Compound, System, Functional, Remark, Result
low-cristobalite SiO2(101) carrying 4.9 single (non-geminal) silanols per nm², "reaction O-H* + RuO4 → O-RuO3(OH)*, 1.63 nm² cell", HSE06-D3(BJ)//r2SCAN+rVV10, r2SCAN+rVV10 missed its lab check on barriers, activation barrier (from the adsorbed state) 1.42 eV; transition-state energy (relative to the separated reactants) 0.95 eV
Si(111) with one H on each top Si atom, "etch step (*Si)GeH2(OH) + HF(g) → *SiH + GeH2F(OH)(g) (HF breaking the last Ge-Si back bond), 1.15 nm² cell", rev-vdW-DF2//r2SCAN+rVV10, r2SCAN+rVV10 missed its lab check on barriers, activation barrier (from the adsorbed state) 1.89 eV; transition-state energy (relative to the separated reactants) 1.36 eV; reverse barrier (from the adsorbed products) 1.75 eV